DFT results

Crystal & System & Method & Remark & Result \\
\hline
NH$_{2}$* dissociation to NH* + H* on the HfN(100) surface exposing both Hf and N & - & optB88-vdW//rev-vdW-DF2 & not checked against measurements; the program warned about an electronic state & reaction energy with each species adsorbed separately 0.47 eV \\
the reaction NH3* + Br* → NH2* + HBr* on Mo/N-terminated β-Mo2N(001) & - & optB88-vdW//rev-vdW-DF2 & not checked against measurements; the program warned about an electronic state & reaction energy with each species adsorbed separately 1.95 eV \\
cyclo[CCH(O)CH$_{2}$CH$_{2}$CCHCH$_{2}$CH]_ads → cyclo[CCH(O)CH$_{2}$CH$_{2}$CCHCHCH]_ads + H_ads at the rhodium (211) surface & - & rev-vdW-DF2 & not checked against measurements & reaction energy with each species adsorbed separately -0.64 eV \\
amorphous SiO2 with 4.1 OH per nm² & reaction [C4H10O2Si]H* + MoO2Cl2 → [C4H10O2Si]MoO2Cl* + HCl at a full inhibitor layer of butyltrihydroxysilane (bound by Si(nBu)(OH)3 + H* → SiC4H11O2* + H2O; 2.8 per nm²), less one molecule per cell,, 1.45 nm² cell & ωB97M-V//r²SCAN+rVV10 & not checked against measurements; one patch of a glass that a learned potential made; the slab has a lower form & ΔE$_{r}$ for forming the adsorbed products from the non-interacting reactants -0.74 eV \\
uncovered W(110) surface & reaction GeH4 → GeH3* + H* (dissociative adsorption), cell cross-section 1.13 nm² parallel to the surface & RPBE//r²SCAN+rVV10 & not checked against measurements; other bonds change too & energy of reaction, from isolated reactants to product -3.46 eV \\
CCHCHC(O)CHC* dissociation into CHCHC* and CCHCO* on Ru(10$\bar{1}$5) & - & rev-vdW-DF2 & not checked against measurements & reaction energy with each species adsorbed separately -0.38 eV \\
clean (111) surface of copper & reaction [CH3S]* + Hf(NMe2)4 → NMe2* + [CH3S]Hf(NMe2)3 (Hf(NMe2)4 = tetrakis(dimethylamido)hafnium) at a full inhibitor layer of methanethiol (bound by MeSH → CH3S* + ½ H2; 6.1 per nm²), cell footprint 1.48 nm² & optB88-vdW//r²SCAN+rVV10 & not checked against measurements & ΔE$_{r}$ for forming the adsorbed products from the non-interacting reactants 1.13 eV \\
the reaction AlH* → Al* + H* on Al-terminated RuAl(100) & - & RPBE//rev-vdW-DF2 & this method puts whole depositions too far uphill & reaction energy with each species adsorbed separately 0.26 eV \\
reaction Ti(CH3CH(CH3)O)3(CH3C(CH3)O)* → Ti(CH3CH(CH3)O)3* + CH3C(CH3)O* on Si-terminated C49-TiSi2(021) (axes a < c < b) & - & optB88-vdW//rev-vdW-DF2 & this method puts whole depositions too far uphill; the surface itself rearranges & reaction energy with each species adsorbed separately 0.23 eV \\
the reaction CO* → C* + O* on Al/Rh-terminated RhAl(110) & - & optB88-vdW//rev-vdW-DF2 & not checked against measurements & reaction energy with each species adsorbed separately 1.26 eV \\
the reaction Si(CH3)(CHCH2)* → SiCHCH2* + CH3* on Al-terminated θ-CuAl2(001) & - & r²SCAN+rVV10//rev-vdW-DF2 & not checked against measurements & reaction energy with each species adsorbed separately 0.53 eV \\
CH$_{3}$C(O)$_{2}$CHC(CH$_{3}$)O* dissociation into CH$_{3}$C(CH)O* and CH$_{3}$C(O)O* on Co(0001) & - & r²SCAN+rVV10//rev-vdW-DF2 & not checked against measurements & reaction energy with each species adsorbed separately -0.22 eV \\
β-ZrF$_{4}$($\bar{1}$11) slab & ligand transfer F* + Sn(acac)2 → acac* + SnF(acac), which hands acac to a top Zr atom (originally bonded to 6 F), simulation cell with a 1.80 nm² cross-section parallel to the surface & rev-vdW-DF2//r²SCAN+rVV10 & not checked against measurements & overall reaction energy, separated reactants to separated products -0.51 eV; energy of reaction from the isolated reactants to the adsorbed products, without desorption -1.63 eV; E$_{des}$ of the gaseous product 1.12 eV \\
amorphous Al2O3 with 7.2 OH per nm² & reaction O-H* + MoCl5 → O-MoCl4* + HCl at a full inhibitor layer of CF3C2H4SH (bound by CF3C2H4SH + OH* → C3H4SF3* + H2O; 2.7 per nm²), less one molecule per cell,, 1.11 nm² cell & rev-vdW-DF2//r²SCAN+rVV10 & not checked against measurements; one patch of a glass that a learned potential made; the slab has a lower form & ΔE$_{r}$ for forming the adsorbed products from the non-interacting reactants -0.86 eV; overall reaction energy, separated reactants to separated products -0.49 eV \\
SiCl$_{4}$* → SiCl$_{3}$* + Cl* on Ru/Si-terminated RuSi(110) with the CsCl structure & - & r²SCAN+rVV10//rev-vdW-DF2 & not checked against measurements & reaction energy with each species adsorbed separately -1.01 eV \\
cyclo[CH(SiH$_{3}$)CHCHCHCH]* + * → cyclo[CH(SiH$_{2}$)CHCHCHCH]* + H* on CoSi$_{2}$(110) (Co/Si-terminated) & - & RPBE//rev-vdW-DF2 & not checked against measurements & reaction energy with each species adsorbed separately -0.58 eV \\
reaction MoO2Cl2* + Si* → MoO2Cl* + SiCl* on Mo/Si-terminated tetragonal MoSi2(110) & - & optB88-vdW//rev-vdW-DF2 & this method puts whole depositions too far uphill & reaction energy with each species adsorbed separately 0.53 eV \\
reaction ScCl* → Sc* + Cl* on Sc/Si-terminated ScSi(010) (axes c < a < b) & - & RPBE//rev-vdW-DF2 & this method puts whole depositions too far uphill; the program warned about an electronic state & reaction energy with each species adsorbed separately 0.58 eV \\
clean (110) surface of molybdenum & reaction Mo(MeCp)(CO)2(NO) → O* + C8H7MoNO2* (Mo(MeCp)(CO)2(NO) = dicarbonyl(methylcyclopentadienyl)(nitrosyl)molybdenum) at a full inhibitor layer of acetic acid (bound by AcOH → C2H3O* + O* + ½ H2; 3.9 per nm²), cell footprint 1.54 nm² & rev-vdW-DF2//r²SCAN+rVV10 & not checked against measurements & ΔE$_{r}$ for forming the adsorbed products from the non-interacting reactants -3.75 eV \\
reaction Si(CH3)(OC(CF3)(CHC(CF3)(O)))* → hfac* + SiCH3* on Ir(111) & hfac: hexafluoroacetylacetonate & RPBE//rev-vdW-DF2 & not checked against measurements & reaction energy with each species adsorbed separately 0.09 eV \\
CH$_{2}$CCH$_{2}$ dissociation into CH$_{2}$C and CH$_{2}$ on the Si-terminated (011) surface of IrSi (lattice axes b < a < c) & - & RPBE//rev-vdW-DF2 & not checked against measurements & reaction energy with each species adsorbed separately 0.31 eV \\
vitreous HfO$_{2}$ & reaction Hf-O + HF → Hf-F + H-O of one molecule with one Hf-O bond, for one 2.25 Å bond chosen as representative, with 7 O around the Hf under attack and 4 Hf around the leaving O, at 94°, 102° and 125° to the bond & PBE0-D3(BJ) on r²SCAN+rVV10 geometries & the same calculation in r2SCAN+rVV10 missed its lab check on reaction energies; a learned potential made the glass; other bonds change too; the search is unsure in glasses with a metal; the molecule splits at another bond first & ΔE$_{rxn}$ (vs. free molecule + empty glass, negative = favourable) -0.40 eV \\
carbon-doped oxide (SiCOH) with two CH3 for every three Si (amorphous Si$_{27}$C$_{18}$O$_{45}$H$_{54}$ model) & reaction Si-CH3 + HBr → Si-Br + CH4 of one molecule with one Si-CH3 bond, arithmetic mean across 3 typical bonds & rev-vdW-DF2 on r²SCAN+rVV10 geometries & the same calculation in r2SCAN+rVV10 missed its lab check on reaction energies; the glass is a bond-switching model & ΔE$_{rxn}$ (vs. free molecule + empty glass, by-product removed to the gas phase, negative = favourable) -0.90 eV \\
a-TiO$_{2}$ slab with 4.1 surface OH per nm² & reaction OH* + Hacac → acac* + H2O (Hacac = acetylacetone (enol)), cell footprint 1.46 nm² & r²SCAN+rVV10 & not checked against measurements; one patch of a glass that a learned potential made & ΔE$_{r}$ for forming the adsorbed products from the non-interacting reactants -1.36 eV; overall reaction energy, separated reactants to separated products -0.07 eV; overall reaction energy, separated reactants to separated products (annealed surface) -0.50 eV; by-product desorption energy 1.30 eV \\
Si(001)-(2×1):H with one P atom in the nearest like top-layer position not directly bonded to the reaction site, which is itself not part of the H coverage & reaction Cl* + H* → HCl(g) (recombinative desorption) at the two atoms of one dimer (Si-Cl and Si-H), bare P (no H), cell area 2.36 nm² & HSE06-D3(BJ)//r²SCAN+rVV10 & not checked against measurements; a bare dimer is flat rather than buckled in some state & ΔE to the non-interacting products (reaction energy) 2.99 eV; pre-desorption reaction energy (to adsorbed products) 2.82 eV; product desorption energy 0.17 eV \\
the reaction Mo(OH)* → Mo* + OH* on Si-terminated Mo3Si(110) & - & RPBE//rev-vdW-DF2 & this method puts whole depositions too far uphill & reaction energy with each species adsorbed separately 0.59 eV \\
SiI$_{2}$CH$_{2}$CHCH$_{2}$* → CH$_{2}$CHCH$_{2}$* + SiI$_{2}$* step on Si-terminated RhSi(011), MnP prototype, with b < a < c & - & RPBE//rev-vdW-DF2 & not checked against measurements & reaction energy with each species adsorbed separately -0.22 eV \\
surface decomposition of Ta(CH$_{3}$)$_{2}$Cl$_{2}$* to Ta(CH$_{3}$)$_{2}$Cl* + Cl* on the Si termination of TaSi$_{2}$(10$\bar{1}$2) & - & rev-vdW-DF2 & this method puts whole depositions too far uphill; the surface itself rearranges & reaction energy with each species adsorbed separately -0.64 eV \\
monoclinic ZrO$_{2}$($\bar{1}$11), hydroxylated (4.5 bridging OH per nm²) & reaction O-H* + Zr(NMe2)4 → O-Zr(NMe2)3* + HNMe2 (Zr(NMe2)4 = tetrakis(dimethylamido)zirconium), cell footprint 1.33 nm² & rev-vdW-DF2//r²SCAN+rVV10 & not checked against measurements & ΔE$_{r}$ for forming the adsorbed products from the non-interacting reactants -2.76 eV; overall reaction energy, separated reactants to separated products -2.79 eV; by-product desorption energy -0.03 eV \\
Si(111) terminated with one Br per outermost Si atom & etch step (*Si)2SiBr2 → the surface without it + SiBr2(g) (SiBr2 leaving; once the site has reacted with 1 HBr), simulation cell with a 1.15 nm² cross-section parallel to the surface & rev-vdW-DF2//r²SCAN+rVV10 & not checked against measurements; includes the strain of a crowded layer; other bonds change too & energy change of the surface reaction up to the adsorbed products, without desorption -0.04 eV \\
CNH* dissociation to CN* + H* on the IrAl(110) surface exposing both Al and Ir & - & optB88-vdW//rev-vdW-DF2 & not checked against measurements & reaction energy with each species adsorbed separately 0.01 eV \\
surface reaction Ni(cyclo[CCHCHCHCH])(NO)_ads → Ni(NO)_ads + cyclo[CCHCHCHCH]_ads on Ni(111) & - & r²SCAN+rVV10//rev-vdW-DF2 & this method puts whole depositions too far uphill; a ligand is bound by another atom than usual & reaction energy with each species adsorbed separately 1.11 eV \\